First-principles data

gas-phase dissociative ionization e⁻ + Si(nPr)F2 → Si(nPr)F + F⁺ + 2 e⁻ | B2GP-PLYP-D3(BJ)//ωB97X-D3(BJ) (remark: not checked against measurements) | 0 K thermochemical threshold energy: 22.58 eV
reaction of the OH⁻ ion with Si(SiH<sub>3</sub>)(SnH<sub>3</sub>)(OH)-H (a cluster model of SiGeSn) in water that breaks the Si-H bond, 3 further explicit waters, etchant at 1 mol/L, associative path | LC-ωPBE-D3(BJ)/SMD//B3LYP-D4 (remark: this method missed its lab check) | Δ‡G at 25 °C (greatest increase from the reactants or any preceding local minimum): 59.8 kJ mol⁻¹ | log10 k (Eyring, per bond, k in s⁻¹, 25 °C, 1 M etchant): 2.3
substrate-free ZrO<sub>2</sub> film with a thickness of 5 cation layers, cut parallel to the (111) plane of the polar Pca21 crystal, polar axis c, with 6 H2O taken up on each face per 46 Å² cell | PBEsol on r2SCAN+rVV10 geometries (remark: not checked against measurements; some molecules are loosely bound and turn easily; sensitive to the arrangement of H) | vacuum level of the positively polarized surface relative to the negatively polarized surface: -2.55 eV
polar orthorhombic (Pca21) HfO<sub>2</sub> with Y on 3.12% of the cation sites and Ta on 3.12% of the cation sites, stress-free, one quasi-random Hf30YTaO64 cell, lowest unconstrained path found for polarization reversal in 32 formula units | HSE06 on r2SCAN+rVV10 geometries (remark: not checked against measurements) | energy barrier for polarization reversal: 67.8 meV per formula unit
ZnO:Mo (P6_3mc, N_Mo = 8.8×10²⁰ cm⁻³, substitutional on 2.08% of the Zn sublattice), periodic array of neutral dopants, at the undoped r2SCAN lattice, no spin-orbit coupling | LAK on r2SCAN geometries (remark: the same calculation in HSE06 missed its lab check) | computed E<sub>g</sub>(charged) − E<sub>g</sub>(neutral) for the undoped host with as many extra electrons in jellium: -0.015 eV | absorption-edge blueshift for the pristine host with as many added electrons and a uniform compensating background: 1.605 eV | optical effective mass m*<sub>opt</sub> of the dopant-free host with as many extra electrons and a uniform neutralizing background: 0.519 mₑ | unscreened free-carrier plasma energy of the undoped crystal with as many electrons and a uniform neutralising background: 2.16 eV
hexagonal close-packed lead | RPBE + Boltzmann transport (remark: the phonons aren't converged; the lattice has imaginary phonons at 295 K in one or more functionals; the mean free path is too short for Boltzmann transport to be reliable) | ρ<sub>ph</sub> along the a axis at 373 K: 31.9 micro-ohm cm | ρ<sub>ph</sub> along the c axis at 373 K: 28.1 micro-ohm cm | average electrical resistivity over crystal directions at 373 K, phonon scattering only: 30.5 micro-ohm cm
the reaction Mo(PF2)(PF3)* → Mo(PF2)* + PF3* on Mo(110) | r2SCAN+rVV10//rev-vdW-DF2 (remark: the same calculation in rev-vdW-DF2 missed its lab check; no saddle was found on the path) | maximum energy along the proposed reaction path, relative to the adsorbed reactant: 0.54 eV
short-circuited metal-ferroelectric-metal capacitor of P4mm BaTiO<sub>3</sub>(001) with SrO-terminated SrMoO<sub>3</sub>(001) as the metal, 17 cation planes thick, ending in TiO2, cubic perovskite SrMoO3 strained to fit the film, abrupt single-domain model, planes counted from the interface that the polarization points away from | r2SCAN+rVV10 (remark: not checked against measurements) | DOS at the Fermi level in cation layer 1: 0.024 per eV per cation | DOS at the Fermi level in cation layer 2: 0.00046 per eV per cation | DOS at the Fermi level in cation layer 3: 0.0042 per eV per cation | DOS at the Fermi level in cation layer 4: 7.6e-05 per eV per cation | DOS at the Fermi level in cation layer 5: 0.0057 per eV per cation | DOS at the Fermi level in cation layer 6: 0.00017 per eV per cation
monoclinic HfO2 (space group P21/c), Co on Hf's site, in its lowest form at each charge | HSE06 hybrid DFT (remark: the supercell may bias an open shell's anisotropy; not checked against measurements) | strain derivative of the defect formation energy, dE_f/dε, for biaxial tension in the (001) plane, q = -2, E<sub>F</sub> at the VBM: -76 meV/% | slope of defect formation energy vs. tensile strain, uniaxial stress along [100], charge -2, Fermi level at the valence band edge: -88 meV/%
RhSi (rhodium silicide) (space group Pnma), (101) surface plane, outer planes as cut: Si/Si/Rh2/Rh2 at depths of 0.0/0.5/0.7/2.4 Å, axes: 5.6 × 3.1 × 6.4 Å | optB88-vdW//rev-vdW-DF2 (remark: not checked against measurements) | specific surface energy: 1.9 J m⁻²
one Ag atom on unsupported monolayer 1H-MoS<sub>2</sub> with a 21.8° tilt boundary of pentagon-heptagon pairs, S-S bonded | HSE06+rVV10 on r2SCAN+rVV10 geometries (remark: the same calculation in r2SCAN+rVV10 missed its lab check) | E<sub>bind</sub> at the most favourable binding site, free-atom reference, positive when bound: 1.70 eV | lowest-energy-site energy with respect to an adatom on the pristine monolayer: -0.98 eV
CH3C(N)NH adsorbed on Al/Co-terminated CoAl(110) | rev-vdW-DF2 | q<sub>ads</sub> (Bader): -1.45 e | work function shift on adsorption at 1 adsorbate per 0.91 nm²: -0.89 eV | harmonic ν<sub>max</sub> of the adsorbate: 3352 1/cm
gas-phase dissociative electron attachment e⁻ + BCl(NMe2)2 → BCl(NMe2)⁻ + NMe2 | B2GP-PLYP-D3(BJ)//ωB97X-D3(BJ) (remark: not checked against measurements) | 0 K thermochemical threshold energy: 4.27 eV
silicon oxidation by aqueous Cl<sub>2</sub> in the cluster approximation (Si-Si bond of SiH(SiH<sub>3</sub>)<sub>2</sub>-SiH<sub>3</sub>), 3 further explicit waters, etchant at 1 mol/L, one-step oxidation | DLPNO-CCSD(T)/CBS//B3LYP-D4 plus ωB97M-V/SMD solvation (remark: this method missed its lab check) | Δ‡G at 25 °C (greatest increase from the reactants or any preceding local minimum): 99.0 kJ mol⁻¹ | log10 k (Eyring, per bond, k in s⁻¹, 25 °C, 1 M etchant): -4.6
SiHI<sub>3</sub>* → SiHI<sub>2</sub>* + I* on the Si-terminated (10-11) surface of hexagonal MoSi<sub>2</sub> | optB88-vdW//rev-vdW-DF2 (remark: not checked against measurements; the surface itself rearranges; an adsorbate has partly split) | reaction energy at infinite separation of the adsorbed species: -1.36 eV
gas-phase dissociative electron attachment e⁻ + Si(NMe2)(OEt) → Si(OEt) + NMe2⁻ | B2GP-PLYP-D3(BJ)//ωB97X-D3(BJ) (remark: not checked against measurements) | 0 K thermochemical threshold energy: 3.48 eV